Calculated properties

Compound	Symmetry	System	Theory	Result
Al2CoMg3O8	C2/m, no. 12	-	r²SCAN+U	largest atomic moment 0.98 μB; magnetisation 0.00 T; lead of parallel spins over the best other order -1 meV per magnetic atom
ScMn3Si	P4/nmm	-	r2SCAN meta-GGA	volume 15.8 Å³ per atom
RhAlO3	R3c, no. 161	spin-unpolarized	r²SCAN+U	calculated band gap 2.10 eV
Al2Co	Fddd, no. 70	-	r2SCAN meta-GGA	net moment 0.00 μB per atom
VPS3	C2/m, no. 12	-	derived from the RPA on the spins' coupling (on r²SCAN+U's orbitals)	lead of the best antiparallel order over parallel spins by the RPA 182 meV per magnetic atom
MgFeCuAs2	P3m1	-	r2SCAN meta-GGA	shear modulus 26 GPa; Young's modulus 69 GPa
Au2Ni2Se5	P2/m, no. 10	-	r²SCAN+rVV10	density 7.72 g/cm³; energy above competing phases 71 meV/atom; cohesive energy 3.62 eV/atom; states at Fermi level 0.36 per eV per atom
Ge3Si	R-3	-	r2SCAN meta-GGA	net moment 0.00 μB per atom
Ir2Mn4H11	P1, no. 1	-	r2SCAN meta-GGA	shear modulus 34 GPa; Young's modulus 88 GPa
MgMoSb2	Pmma	-	r²SCAN+rVV10	density 6.48 g/cm³; cohesive energy 3.39 eV/atom; states at Fermi level 0.262 per eV per atom
(11-20) CrLu3Pr3SbTe surface	P-6, no. 174	-	r2SCAN meta-GGA	surface energy 0.92 J/m²
(210) Ni4MnMg surface	F-43m, no. 216	-	r2SCAN meta-GGA	surface energy 2.05 J/m²